First-principles data

According to HSE06 ΔSCF on r2SCAN geometries, the N_{As}–Ga_{As} pair in zinc-blende gallium arsenide (F-43m, No. 216) (charge -2, atom: Ga with 4 Ga at 2.36 to 2.40 Å, part of the defect) (remark: such values missed their lab check, which had only other elements; one k-point can split like atoms by about 0.3 eV) has a Ga 2p core-level binding energy shift from the defect-free crystal of -2.24 eV. At the HSE06 ΔSCF on r2SCAN geometries level, a Ga atom (with a share of the trapped electrons; neighbours O at 1.90, 1.93 and 1.93 Å; nearest metal Ga at 2.66 Å; 1.64 Å from the defect) at an O vacancy (charge 0; the missing O was bonded to 3 Ga; nearest metals Ga at 1.5 Å, Ga at 1.6 Å, Ga at 2.4 Å, In at 3.4 Å and Ga at 3.4 Å) in non-crystalline In-Ga oxide of metal composition In:Ga = 1:1 (remark: not checked against measurements; a learned potential made the glass) shows a core-electron binding energy shift ΔCEBE of Ga 2p from the Ga mean in the defect-free film of -0.37 eV. At the PBEsol ΔSCF on HSE06 geometries level, a Ga atom (bonded to 2 O at 1.84 to 1.97 Å and 2 N at 1.94 to 1.95 Å; 2.1 Å from the defect's centre; 0.3 Å into the GaN from the interface at the Ga face (0001) of GaN) at interstitial H (charge +1; 1.3 Å into the GaN from the interface at the Ga face (0001) of GaN) in a stack of Al₂O₃-covered GaN(0001) (remark: atoms' shifts narrowly missed their lab check; one small model of the interface; the glass has partly ordered) shows a ΔEB(Ga 2p) with respect to the mean EB inside the GaN without the defect of 1.12 eV, a ΔE_init(Ga 2p) relative to the mean binding energy inside defect-free GaN of 0.84 eV and a Ga 2p core-level shift due to final-state screening, measured from the interior average of the GaN with the defect absent of 0.28 eV. According to r2SCAN ΔSCF, a Ga atom (neighbours O at 1.84, 1.84 and 1.85 Å; H at 1.63 Å; nearest metal In at 3.04 Å; 1.63 Å from the defect) at an O vacancy holding one H (charge +1; as H on metal; the missing O was bonded to 1 In, 2 Ga and 1 Zn; nearest metals Ga at 1.9 Å, In at 2.4 Å, Zn at 2.5 Å, Ga at 2.6 Å and Ga at 3.5 Å) in amorphous InGaZnO_x (In/Ga/Zn molar ratio 3/2/1) (remark: not checked against measurements; a learned potential made the glass; without the cell's charged background, about 0.2 eV higher per unit of positive charge) has a core-electron binding energy shift ΔCEBE of Ga 2p from the Ga mean in the defect-free film of 0.35 eV. At the r2SCAN ΔSCF level, a Ga atom (with a share of the trapped electrons; neighbours O at 1.90, 1.90 and 1.92 Å; nearest metal Zn at 2.34 Å; 1.37 Å from the defect) at an O vacancy (charge 0; the missing O was bonded to 2 Ga and 1 Zn; nearest metals Ga at 1.4 Å, Zn at 1.9 Å, Ga at 2.0 Å, Ga at 3.3 Å and Ga at 3.4 Å) in non-crystalline Ga-Zn oxide of metal composition Ga:Zn = 1:1 (remark: not checked against measurements; a learned potential made the glass) shows a core-electron binding energy shift ΔCEBE of Ga 2p from the Ga mean in the defect-free film of -0.98 eV. According to PBEsol ΔSCF on HSE06 geometries, a Ga atom (bonded to 1 H at 1.76 Å and 4 N at 2.00 to 2.01 Å; bonded to the added H; 4.0 Å into the GaN from the interface at the N face (000-1) of GaN) at interstitial H (charge -1; 4.6 Å into the GaN from the interface at the N face (000-1) of GaN) in a stack of polar-oriented GaN with Si₃N₄ overlayers (remark: atoms' shifts narrowly missed their lab check; one small model of the interface) has a Ga 2p core-level shift relative to the same atom in the defect-free structure of -0.75 eV, an initial-state contribution to the Ga 2p core-level shift relative to the same atom without the defect of -0.71 eV and a screening part of the defect-induced Ga 2p core-level shift (same atom, with vs. without the defect) of -0.04 eV. At the r2SCAN ΔSCF level, a Ga atom (with a share of the trapped electrons; neighbours O at 1.86, 1.99 and 2.04 Å; nearest metal Zn at 2.56 Å; 3.43 Å from the defect) at interstitial H (charge -1; as a hydroxyl; nearest metals Ga at 2.4 Å, Ga at 2.4 Å, Ga at 2.7 Å, Zn at 2.8 Å and Ga at 3.1 Å) in non-crystalline Ga-Zn oxide of metal composition Ga:Zn = 2:1 (remark: not checked against measurements; a learned potential made the glass; metals trap two of the electrons; includes a lasting rearrangement of the glass; without the cell's charged background, about 0.2 eV higher per unit of positive charge) shows a core-electron binding energy shift ΔCEBE of Ga 2p from the Ga mean in the defect-free film of -0.66 eV. At the LAK ΔSCF on r2SCAN geometries level, a Ga atom (neighbours O at 1.85, 1.87 and 1.88 Å; H at 1.64 Å; nearest metal Zn at 3.07 Å; 1.64 Å from the defect) at an O vacancy holding one H (charge +1; as H on metal; the missing O was bonded to 1 Ga and 3 Zn; nearest metals Ga at 1.8 Å, Zn at 2.0 Å, Zn at 2.3 Å, Zn at 2.8 Å and Ga at 3.4 Å) in amorphous InGaZnO_x (In/Ga/Zn molar ratio 1/3/6) (remark: not checked against measurements; a learned potential made the glass; without the cell's charged background, about 0.2 eV higher per unit of positive charge) shows a core-electron binding energy shift ΔCEBE of Ga 2p from the Ga mean in the defect-free film of 0.23 eV.